Within PBEsol, θ-Al2O3 [C2/m] (-2% uniaxial strain along [001]) is found to have a low-frequency dielectric constant of 8.7. As measured, unstrained Al2O3 (amorphous) has a static permittivity of 9.8 (ac value).
Within HSE06@PBE, an ultrathin sheet of WSSe (biaxially strained in plane by +1.2%) is found to have a calculated band-gap energy of 2.18 eV.
ordered Ba0.5Ca0.5Hf0.5Zr0.5O3 [F-43m, No. 216] was studied in r²SCAN (remark: doubtful), where its harmonic mean of the directional hole effective masses equals 1.273 m_0.
Within MACE-MPA-0 (machine-learned potential), ordered Sn0.5Si0.5O2 [C2221, No. 20] (remark: without LO-TO splitting) is found to have a maximum zone-center phonon frequency (no LO-TO splitting) of 990 1/cm.